Calculated properties

| formula | space group | case | theory | remark | substitution energy [eV] |
|---|---|---|---|---|---|
| SiGe2N4 | P1 | Al substituting for Ge (site 6 of 8), 1 in 8 | PBE | doubtful: it includes the strain energy of another functional's geometry | -1.0 |
| kyanite (Al2SiO5) | P-1 | Pb substituting for Al (site 3 of 4), 1 in 8 | MACE-MPA-0+D3(BJ) (machine-learned potential) | - | 7.6 |